{"compound": "Ti3Zn2In2", "space_group": "Cmmm, orthorhombic", "method": "r2SCAN meta-GGA", "V/N [Å³ per atom]": 17.8}
{"compound": "SrCd2Ge2 (103)", "space_group": "I4/mmm, tetragonal", "method": "RPBE", "adsorption energy of atomic hydrogen at the GGA-RPBE level [eV]": 0.21}
{"compound": "Hf8C2O", "space_group": "C2/m, monoclinic", "method": "r2SCAN meta-GGA", "V/N [Å³ per atom]": 17.3}
{"compound": "ordered TiGe0.5Si1.5", "space_group": "Pmmn, orthorhombic", "system": "F interstitial", "method": "r2SCAN meta-GGA", "F–host binding energy for a single guest atom [eV]": 0.07, "relaxation volume Ω_rel of an interstitial fluorine atom [Å^3]": 17.3, "change in total cell magnetisation on addition of one fluorine atom [μB]": 0.00}